Simulation summary

Ta$_4$N$_5$ (I4/m, tetragonal), point defect $\mathrm{H_{i}}$, lowest-energy site, H coordinated by 1 N, relative to gas-phase H$_2$ by r2SCAN meta-GGA (remark: not checked against measurements) => energy of solution ΔE$_{sol}$ (ZPE not included) 1.20 eV, zero-point-corrected energy of solution ΔE$_{sol}$ 1.37 eV
amorphous SiO2 with 4.1 OH per nm², band of the Si-O stretch of OH bonded to Si (mixed with the motion of the slab's own bonds; the lower in wavenumber of 2 such; 2 modes per cell) at the reacting site after the step O-H* + O-HfBr3* → (O)2HfBr2* + HBr (earlier: HfBr4 binds at O-H and loses Br as HBr), 1.5 nm² cell by rev-vdW-DF2 (remark: not checked against measurements; one small patch, and a learned potential made the glass; the product may have lower forms) => IR intensity per cell with the field normal to the surface 9.9 km/mol
amorphous phase of In-Ga-Zn-O with 1:4:1 cation stoichiometry, Ga atom (bonded to 4 O; 3.58 Å from the defect) at an O vacancy (charge +2; the missing O was bonded to 2 Ga and 1 Zn; nearest metals Ga at 2.1 Å, Ga at 2.4 Å, Ga at 2.8 Å, Ga at 3.0 Å and Zn at 3.2 Å) by LAK on r²SCAN geometries (remark: such values missed their lab check; a learned potential made the glass) => gallium-71 quadrupolar coupling C_Q 17.2 MHz
AlN, $\mathrm{V_{N}}$–$\mathrm{S_{N}}$ pair, q = -2 by r2SCAN meta-GGA (remark: leaves out electrons in basins with no nucleus) => Q_Al (Bader, single atom at r = 1.2 Å from the defect centre) 1.93 e, average net Bader charge of 2 aluminum atoms at a distance of 2.3 Å from the defect centre 1.23 e, average net Bader charge of 2 aluminum atoms at a distance of 2.7 Å from the defect centre 2.38 e, average net Bader charge of 2 nitrogen atoms at a distance of 2.7 Å from the defect centre -2.41 e, Q_Al (Bader, single atom at r = 3.2 Å from the defect centre) 2.08 e, Q_Al (Bader, single atom at r = 3.3 Å from the defect centre) 2.38 e
zircon (ZrSiO$_4$), $\mathrm{V_{O}}$–$\mathrm{P_{Si}}$ pair, ground-state structure at each charge state q by HSE06 hybrid DFT (remark: the supercell may bias an open shell's anisotropy; not checked against measurements) => algebraically smallest eigenvalue of P$_{ij}$, the elastic dipole tensor, in the 0 charge state (positive if the crystal expands) -3.6 eV, intermediate eigenvalue of the elastic dipole tensor in charge state 0 (positive for lattice expansion) -0.6 eV, elastic dipole tensor, max. principal value (q = 0, > 0 for expansion) 1.5 eV
GaN, point defect $\mathrm{F_{i}}$, defects of charge +1 at 1×10²⁰ cm⁻³, no scattering by free electrons or holes, mean over crystal directions by r²SCAN + T-matrix and Boltzmann transport (remark: this method missed its lab check on dopants that give free carriers; the defect's scattering is probably a little low; rough, as an atom is too loosely held to be harmonic; its structure depends on the supercell's size) => k$_L$ (T = 200 K) 137 W/(m K), k$_L$ (T = 400 K) 85.2 W/(m K), k$_L$ (T = 600 K) 63.2 W/(m K)
HCl-modified (3.6 nm⁻²) reconstructed a-Al2O3 surface with OH, recoil ejection of AlCl(OH2) from the surface, kick along the outward normal to the group AlCl(OH2) as a whole, which has 3 Al-O bonds to the surface and whose Al lies 1.47 Å below the highest atom, 1.11 nm² cell at 0 K, one trajectory after a recoil of 10.38 eV by r²SCAN molecular dynamics (remark: may be off, as the trajectory didn't conserve energy well; a learned potential made the glass) => potential energy gained by the system at time 10.3 fs 1.05 eV, potential energy gained by the system at time 22.3 fs 2.73 eV, potential energy gained by the system at time 35.8 fs 4.08 eV, potential energy gained by the system at time 52.3 fs 5.37 eV, potential energy gained by the system at time 71.8 fs 6.36 eV, potential energy gained by the system at time 100.3 fs 7.29 eV
exchange reaction SiH$_2$F$_2$(g) + AlH$_3$(g) → SiH$_3$F(g) + AlH$_2$F(g) by PW6B95-D3(BJ)//ωB97X-D3(BJ) (remark: not checked against measurements) => reaction enthalpy ΔH$_r$ (298 K) -38.0 kJ mol⁻¹
inward hopping of P at the Al termination of Al$_3$Ti(110), 1.4 P atoms per nm², from the lowest-energy adsorption site to the lowest-energy subsurface site at depth ≤ 2.15 Å by BEEF-vdW on rescaled rev-vdW-DF2 geometries (remark: not checked against measurements; the saddle leads to a state with a displaced host atom) => overall activation barrier E$_a$ (not ZPE-corrected) 2.02 eV
Mo((CH$_3$)$_3$CN)2Cl$_2$(ads) → Mo((CH$_3$)$_3$CN)Cl$_2$(ads) + (CH$_3$)$_3$CN(ads) on the Mo(110) surface precovered with 6.8 Cl atoms per nm², slab area 1.75 × 10⁻¹⁴ cm² per cell by harmonic transition-state theory on rev-vdW-DF2 (remark: this method missed its lab check on clean surfaces' barriers; may be too fast, as any rise to the separated fragments isn't counted) => log10(s$_r$) at 300 °C, with s$_r$ the reactive sticking coefficient without blocking by the layer 0.0
exchange reaction SiHCl$_3$(g) + BBr$_3$(g) → SiHBrCl$_2$(g) + BBr$_2$Cl(g) by transition-state theory with Eckart tunneling on CCSD(T)//ωB97X-D3(BJ) (remark: not checked against measurements; its basis overbinds saddles with such heavy atoms, so the barrier is probably too low) => base-10 logarithm of the limiting high-pressure rate constant k$_∞$ in cm³ molecule⁻¹ s⁻¹ at 100 °C -32.9, base-10 logarithm of the limiting high-pressure rate constant k$_∞$ in cm³ molecule⁻¹ s⁻¹ at 200 °C -29.2, base-10 logarithm of the limiting high-pressure rate constant k$_∞$ in cm³ molecule⁻¹ s⁻¹ at 300 °C -26.7, base-10 logarithm of the limiting high-pressure rate constant k$_∞$ in cm³ molecule⁻¹ s⁻¹ at 400 °C -24.9
reaction RuCl* → Ru* + Cl* on Ru/Si-terminated CsCl-type RuSi(110) precovered with 14.4 Si per nm², slab area 0.97 × 10⁻¹⁴ cm² per cell by RPBE//rev-vdW-DF2 (remark: an adsorbed state may be short-lived; the surface itself rearranges) => energy barrier for the surface reaction from the adsorbed initial state 0.01 eV
Ti substituting for W in amorphous Ta$_{40}$W$_{35}$Si$_{25}$, mean of the per-site values by RPBE on r²SCAN geometries (remark: not checked against measurements; a learned potential made the glass; only 2 sites gave a value) => substitution energy relative to bulk Ti and bulk W -0.66 eV
exchange reaction HfH(CH$_3$O)$_3$(g) + AlH$_3$(g) → HfH$_2$(CH$_3$O)$_2$(g) + AlH$_2$(CH$_3$O)(g) by ωB97X-D3(BJ) => activation entropy ΔS‡ at 298 K and 1 bar for the singlet pathway from isolated reactants -160.8 J/(mol K), ΔZPE‡ (singlet, relative to separated reactants) 13.8 kJ mol⁻¹
amorphous Ga-Zn oxide (Ga:Zn = 2:1), O atom (neighbours Ga at 1.90 Å (which has 4 O), Zn at 1.98 Å (4 O), Zn at 2.05 Å (4 O), Zn at 2.10 Å (4 O); 1.75 Å from the defect) at an O vacancy (charge +2; the missing O was bonded to 2 Ga and 2 Zn; nearest metals Ga at 1.8 Å, Zn at 2.3 Å, Zn at 2.6 Å, Ga at 2.6 Å and Zn at 3.0 Å), 1 eV broadening, energy scale calibrated to ZnO's measured peak by r²SCAN with a full core hole (remark: not checked against measurements; a learned potential made the glass; includes a lasting rearrangement of the glass) => peak absorption cross section at the oxygen K edge (1st peak out of 3) 1.05 Mb, oxygen K-edge photoabsorption cross section at peak 2 of 3 1.05 Mb, O K-edge absorption cross section at the 3rd of 3 peaks 0.53 Mb
clean m-ZrO$_2$($\bar{1}$11), Si atom (bonded to H and 3 C) of intact adsorbed SiHMe3, coverage = 0.75/nm2 by r²SCAN+rVV10 (remark: at best metastable, as a reacted form is lower) => bond distance R(Si–H) 1.51 angstrom, bond distance R(Si–C) 1.86 angstrom, z − z(top heavy atom of the adsorbate-free surface) 2.0 angstrom
C (Fd$\bar{3}$m, cubic), $\mathrm{H_{i}}$–$\mathrm{Mg_{C}}$ pair, charge 0, spin 1/2, about Cs symmetry, nucleus: C with 4 C at 1.52 to 1.55 Å, 2.27 Å from the atom with the most spin, mean of 4 alike by DD-PBE0 on HSE06 geometries => isotropic ¹³C hyperfine coupling constant 21.0 MHz, ¹³C anisotropic hyperfine parameter b (A∥ = a + 2b) 3.93 MHz, N↑ − N↓ in the atom's Voronoi cell 0.028 electrons
reaction Ru(Me-amd)2(CO)2* → Ru(Me-amd)2(CO)* + CO* on Ru(10-15) precovered with 5.9 O per nm², 1.69 nm² cell, Me-amd: N,N'-dimethylacetamidinate by harmonic transition-state theory on optB88-vdW//rev-vdW-DF2 (remark: the same calculation in rev-vdW-DF2 missed its lab check on clean surfaces' barriers; the layer rearranges into a higher form than its reference, and a lower one may exist; the search may have missed a lower arrangement of the layer; only an estimate, as no saddle converged; may be too fast, as any rise to the separated fragments isn't counted) => log10(k$_1$/s⁻¹), forward step, T = 200 °C 7.3, log10(k$_1$/s⁻¹), forward step, T = 300 °C 8.3, log10(k$_1$/s⁻¹), forward step, T = 400 °C 9.0, log10(s$_r$) at 300 °C, with s$_r$ the reactive sticking coefficient without blocking by the layer 0.0
initially bare GaAs(110), after adsorbing 4.4 H per nm², removal of one surface atom as AsH3(g), 1.35 nm² cell by RPBE//r²SCAN+rVV10 (remark: not checked against measurements; an upper bound) => energy of removal at the most favourable site found, using surface ligands where any are needed 1.38 eV
Ni$_2$Si (Pnma, orthorhombic), Zr in solid solution, chemical-potential range limited by precipitation of the pure elements or by vacancies forming spontaneously, without other compounds as competing phases by r2SCAN meta-GGA (remark: this method missed its lab check; this route is in doubt) => equilibrium activation energy for diffusion by the Ni vacancy mechanism, relative to its most stable site (Ni-rich limit) 3.83 eV, activation energy for Ni-vacancy-mediated diffusion at equilibrium under Si-rich conditions, referenced to the most stable site 1.74 eV
NbB$_2$ (P6/mmm, hexagonal), $\mathrm{W_{i}}$ migration by optB86b-vdW on r²SCAN geometries (remark: not checked against measurements) => energy cost of the true interstitial over the most stable form, where it replaces a host atom on its site 1.20 eV
amorphous phase of In-Ga-Zn-O with 2:1:3 cation stoichiometry, O atom (neighbours Zn at 1.91 Å (which has 4 O), Zn at 1.91 Å (4 O), In at 2.02 Å (5 O)), defect-free quenched configuration #5, spectral broadening 1 eV, measured ZnO peak used as the energy calibration standard by r²SCAN with half a core hole (remark: not checked against measurements; a learned potential made the glass) => peak absorption cross section at the oxygen K edge (1st peak out of 3) 0.97 Mb, oxygen K-edge photoabsorption cross section at peak 2 of 3 1.07 Mb, O K-edge absorption cross section at the 3rd of 3 peaks 0.53 Mb
gaseous LaCl2Br, name: bromodichlorolanthanum by G0W0@ωB97X-D3(BJ)//ωB97X-D3(BJ) (remark: not checked against measurements) => electron binding energy of occupied level 7, numbered downward from the highest with degenerate levels taken together 22.8 eV, electron binding energy of occupied level 8, numbered downward from the highest with degenerate levels taken together 23.3 eV, electron binding energy of occupied level 9, numbered downward from the highest with degenerate levels taken together 23.8 eV, electron binding energy of occupied level 10, numbered downward from the highest with degenerate levels taken together 27.6 eV, electron binding energy of occupied level 11, numbered downward from the highest with degenerate levels taken together 27.7 eV
bare Si0.5Ge0.5(100), with buckled dimers (p(2×2)), one impact of a neutral 35 eV Ar atom, incident along the normal, on a line that passes 0.80 Å from Ge at the top and 1.81 Å from Ge 1.5 Å below the top, slab at 0 K by r²SCAN molecular dynamics (remark: not checked against measurements; not converged with the k-mesh; one trajectory, not a mean) => N$_{broken}$, slab bonds still broken between remaining atoms after relaxing 10, new-bond count of the slab between retained atoms, after relaxing 16
Ta at the Σ13 (431)[-111] symmetric tilt grain boundary in fcc Cu, 1.02 solute atoms per nm² by DFT (PBEsol) (remark: the same calculation in r2SCAN missed its lab check) => min. E$_{seg}$, E(most stable segregation site) − E(most stable site in bulk Cu) -0.82 eV
amorphous Si3N4 with 4.3 F and 4.3 NH per nm², N atom (bonded to 2 C, and to Si of the surface) of intact adsorbed pyridine, coverage 0.86 per nm² by r²SCAN ΔSCF on r²SCAN+rVV10 geometries (remark: its lab check passed, but had no case like this; one small patch, and a learned potential made the glass; the surface is metastable, as it has a lower form) => N 1s initial-state shift vs. the substrate line 2.68 eV
m-HfO$_2$, $\mathrm{H_{i}}$–$\mathrm{Nb_{Hf}}$ pair, spin magnetic moments of 1 and 2 μB in charge states -1 and -2, respectively, metastable in charge state -1 by r2SCAN meta-GGA (remark: the pair isn't bound at some charges) => total mass-weighted distortion ΔQ (-1/-2) 1.60 amu^½ Å, ΔR$_{max}$ between charge states -1 and -2 0.13 angstrom
bare NiSi(010), in the setting Pnma, whose b is the shortest axis, C atom (bonded to 3 H and N; one of 4 alike) of intact adsorbed W(NtBu)2(NMe2)2, coverage 0.44 per nm² by r²SCAN on r²SCAN+rVV10 geometries (remark: the thin slab distorts; the surface is metastable, as it has a lower form; partly dissociated, with a bond stretched by over 18%) => Bader charge on C in the ground state 0.34 e, final-state partial charge on C from Bader analysis, including the charge of the core hole -0.80 e, adsorbate's uptake of Bader electrons in response to core ionisation (overstates the charge transfer) 0.52, range of initial-state C 1s core-level shifts among like atoms (max − min) 0.16 eV
polar orthorhombic (Pca21) HfO$_2$ with S on 6.25% of the anion sites, σ = 0, Hf$_{32}$O$_{60}$S$_4$ supercell by r2SCAN meta-GGA (remark: not checked against measurements) => lattice parameter a 5.300 angstrom, b-axis lattice parameter 5.115 angstrom, c-axis lattice constant 5.083 angstrom
aqueous Zr-O scission with OH⁻ as the etching species (Zr(OH)$_3$-OZr(OH)$_3$ cluster for ZrO$_2$), 4 additional explicit water molecules, 1 M etchant, hydrolysis by LC-ωPBE-D3(BJ)/SMD//B3LYP-D4 (remark: this method missed its lab check; the metal has fewer neighbors than in many solids, so may react far more easily than its film; the metal may hold too few waters; ωB97M-V's barriers on metals are below measured ones; forms with a further bridge, which can be much lower, were left out) => free energy of activation ΔG$_{act}$ (25 °C, max. rise from reactants or any prior minimum) 45.1 kJ mol⁻¹, log10 of the reaction rate per bond in 1/s from the Eyring equation at 25 °C with 1 M etchant 4.9
gaseous MoF5(hmds), name: (bis(trimethylsilyl)amido)pentafluoromolybdenum by PBE0-D3(BJ)//ωB97X-D3(BJ) (remark: not checked against measurements) => ionisation energy (vertical) 9.85 eV, VEA 2.82 eV, electron affinity E(optimized neutral) − E(optimized anion) 3.48 eV, anion vertical electron detachment energy (VEDE) 3.99 eV
amorphous phase of In-Ga-Zn-O with 4:2:3 cation stoichiometry, Zn atom (bonded to 5 O; to 4 O without the defect; 3.79 Å from the defect) at an O vacancy with one H 2.7 Å away (charge -1; as H on metal; the missing O was bonded to 1 In, 1 Ga and 1 Zn; the metals nearest to the vacant site are Zn at 1.8 Å, In at 1.8 Å, In at 2.8 Å, In at 2.9 Å and Ga at 3.1 Å) by r2SCAN meta-GGA (remark: such values missed their lab check; a learned potential made the glass; metals trap two of the electrons, and in HSE06 such forms are almost never as stable as charge +1) => ⁶⁷Zn NQCC (C_Q) 13.8 MHz, EFG tensor asymmetry 0.35